Compound  System  Method  Remark  Result
Cl-terminated Si(100)-(2×1) (one Cl per dimer atom)  etch step (*Si)2(*SiCl)SiCl + HCl(g) → (*Si)(*SiCl)SiCl2 + *SiH (HCl breaking the Si-Si back bond; biaxially strained by -2%), simulation cell of 1.14 nm²  transition-state theory on RPBE//r2SCAN+rVV10  r2SCAN+rVV10 missed its lab check on barriers; a higher saddle may lie on the way; a lower path may exist  log10 of the reaction rate per free site in s⁻¹ from the gas phase at 1 Torr and 25 °C -38.5; log10 of the reaction rate per free site in s⁻¹ from the gas phase at 1 Torr and 250 °C -20.7; log10 of the reaction rate per free site in s⁻¹ from the gas phase at 1 Torr and 600 °C -11.2
a-InGaZnO$_{4}$ (low density, 5.53 g/cc)  O atom (bonded to 1 In and 2 Ga; 2.83 Å from the defect) at an O vacancy (charge +2; the missing O was bonded to 2 In and 1 Ga; nearest metals In at 2.1 Å, In at 2.5 Å, Ga at 2.6 Å, Ga at 3.2 Å and Zn at 3.6 Å)  LAK on r2SCAN geometries  such values missed their lab check; a learned potential made the glass; includes a lasting rearrangement of the glass  ¹⁷O quadrupole coupling C_Q (eQV_zz/h) 5.03 MHz